Calculations on cubic SrF<sub>2</sub> (space group Fm-3m, cubic) with revPBE yield a theoretical E<sub>g</sub> of 7.4 eV.
With DFT (PBEsol), we obtain for Ta<sub>2</sub>NbCN<sub>2</sub> (space group Amm2, orthorhombic) a lowest optical phonon frequency at Γ (imaginary shown as negative) of 169.8 cm-1, a dimensionless electron–phonon coupling λ<sub>el</sub>-ph of 0.306 and an electronic mean free path ℓ at 300 K of 9.350 nm.
Calculations on zinc-blende ZnSe (-1% biaxial strain in the (001) plane) with PET-OMat-S+D3(BJ) (machine-learned potential) yield a strain-induced change in total energy of 1.072 meV atom⁻¹ and a ⟨σ<sub>∥</sub>⟩ (tension positive) of -0.768 GPa.
With PBEsol+SOC, we obtain for B1 BaSe (-1.5% uniaxial strain along [110]) (remark: doubtful) an effective mass of electrons of 0.38 m_e.